Calculated properties

| crystal | space group | case | functional | result |
|---|---|---|---|---|
| Hf2Zr2Pb3B3 | P3m1 | - | r2SCAN | energy of formation -0.50 eV per atom |
| Bi23Cu8CmO48 | C2 | - | r2SCAN+U | energy of formation -1.23 eV per atom |
| orthorhombic Ba₃PtO₄ | Pmm2, No. 25 | - | HSE06 | calculated least direct gap 1.58 eV; calculated band gap with spin-orbit coupling 1.47 eV |
| tetragonal Fe₁₆Ag₂Ga₅Te₄ | P4/mmm, No. 123 | - | r2SCAN | net moment 0.00 μB per atom |
| tetragonal MgPdTeO₆ | P4₂nm, No. 102 | - | a fit to the RPA's screening (on r2SCAN's bands) | inverse range of the screening 1.39 Å⁻¹ |
| KNbTe2 | R3m | - | r2SCAN+rVV10 | bulk modulus 50 GPa |
| tetragonal Mo₃HSF₂₃ | I4mm, No. 107 | - | HSE06 | calculated band gap 4.78 eV |
| monoclinic Co₄GeP₃ | P2₁/m, No. 11 | (001) surface | r2SCAN | adsorption energy of whole H2 in r2SCAN -0.36 eV |
| trigonal TlPa₃O₈ | P3̄m1, No. 164 | (0001) surface | r2SCAN+rVV10 | ionization potential 5.38 eV |
| tetragonal V₆CrIr | I4/mmm, No. 139 | - | r2SCAN | energy of formation -0.27 eV per atom |
| rhombohedral CdIn₂Se₃S | R3̄m, No. 166 | - | r2SCAN+rVV10 | shear modulus 20 GPa; Young's modulus 54 GPa |
| tetragonal Ti₃Ta₂Re₄Pd | P4/mmm, No. 123 | (101) surface | r2SCAN | surface energy 3.14 J/m² |
| tetragonal CsPt₅InTe₂ | P4/mmm, No. 123 | - | r2SCAN | shear modulus 25 GPa; Young's modulus 65 GPa |
| orthorhombic SmTiO₃ | Pnma, No. 62 | (001) surface | learned potential, on a structure that it relaxed and DFT didn't | adsorption energy of N by a learned potential, on a structure that it relaxed and DFT didn't -1.34 eV |
| zircon-type LuAsO₄ | - | - | a search for surface states (r2SCAN) | calculated semilocal surface band gap 4.24 eV |
| orthorhombic CaMnGaO₄ | Pmc2₁, No. 26 | - | r2SCAN+U | volume 10.6 Å³ per atom |
| Hf2Ta4Os2Rh5Sb5Te2 | C2 | (001) surface | r2SCAN | surface energy 1.36 J/m² |
| monoclinic Mg₄Ta₃Mo₆Ga₂C₆ | C2/m, No. 12 | - | r2SCAN | bulk modulus 140 GPa |
| Pd6AsS | Pmc21 | - | HSE06 | calculated band gap 0.00 eV |
| TiGe | I41/amd | elements: metals | r2SCAN | energy of the cheapest swap of two unlike atoms 3.78 eV |
| tetragonal Hf₅Os₆Ga₂ | I4/mmm, No. 139 | - | r2SCAN | shear modulus 134 GPa; Young's modulus 336 GPa |
| orthorhombic GdLuScH₃O₃ | Imm2, No. 44 | - | r2SCAN | largest atomic moment 6.82 μB; magnetisation 0.00 T; lead of parallel spins over the best other order -3 meV per magnetic atom |
| Cu16RuSi7O24 | P1 | - | B3LYP | density 4.18 g/cm³ |
| NiPt | P4/mmm | - | r2SCAN | density 16.05 g/cm³; energy above competing phases 33 meV/atom; cohesive energy 5.27 eV/atom; states at Fermi level 0.96 per eV per atom |